DFT results

Within r²SCAN+rVV10, for its lowest face, monoclinic PrC12Br2 in C2/m is found to have an E$_{surf}$ of 0.13 J/m2 and a WF of 3.82 eV.
FePd$_{2}$ in P6$_{3}$/mmc was studied in r²SCAN, for its lowest face, where its E$_{surf}$ equals 1.13 J/m2 and its WF equals 4.57 eV.
trigonal CsMg6Ti11Cd3ZnB30 in P31m was studied in PBEsol, for its lowest face, where its E$_{surf}$ equals 0.23 J/m2 and its WF equals 1.34 eV.
CsLiScIn$_{3}$ in P4/nmm was studied in r²SCAN+rVV10, for its lowest face, where its E$_{surf}$ equals 0.12 J/m2 and its WF equals 2.22 eV.
Within r²SCAN, for its lowest face, tetragonal Sc5NaN5 in P4/mmm is found to have an E$_{surf}$ of 0.19 J/m2 and a WF of 3.14 eV.
TaNbC$_{2}$ in P6$_{3}$/mmc was studied in r²SCAN, for its lowest face, where its E$_{surf}$ equals 2.49 J/m2 and its WF equals 3.50 eV.
Within r²SCAN, for its lowest face, ScHf$_{3}$N$_{4}$ in Pm$\bar{3}$m is found to have an E$_{surf}$ of 1.62 J/m2 and a WF of 1.91 eV.
RbTi5O8 in Cm was studied in r²SCAN, for its lowest face, where its E$_{surf}$ equals 0.29 J/m2 and its WF equals 1.87 eV.
LiZr$_{3}$Pd$_{2}$N in Fd$\bar{3}$m was studied in r²SCAN, for its lowest face, where its E$_{surf}$ equals 1.40 J/m2 and its WF equals 3.30 eV.
Within r²SCAN+rVV10, for its lowest face, monoclinic RbNaCa2I6 in C2/m is found to have an E$_{surf}$ of 0.07 J/m2 and a surface IP of 7.18 eV.
CsSc$_{16}$Hf$_{12}$B$_{6}$S$_{24}$ in P2/m was studied in r²SCAN+rVV10, for its lowest face, where its E$_{surf}$ equals 0.30 J/m2.
Within r²SCAN+rVV10, for its lowest face, LiTi$_{3}$Cu$_{2}$ in P4/nmm is found to have an E$_{surf}$ of 0.70 J/m2 and a WF of 3.52 eV.
Within r²SCAN+rVV10, for its lowest face, Sr$_{5}$Pt$_{2}$CuAgSb$_{4}$Cl$_{2}$ in R3m is found to have an E$_{surf}$ of 0.19 J/m2 and a WF of 4.25 eV.
Within r²SCAN, for its lowest face, BaSc24S25 in I4/m is found to have an E$_{surf}$ of 0.44 J/m2 and a WF of 2.05 eV.
Within r²SCAN+rVV10, for its lowest face, Ca$_{3}$C$_{16}$I$_{2}$ in R$\bar{3}$m is found to have an E$_{surf}$ of 0.10 J/m2 and a WF of 3.20 eV.
CaGaN in P4/nmm was studied in r²SCAN+rVV10, for its lowest face, where its E$_{surf}$ equals 0.79 J/m2 and its WF equals 3.41 eV.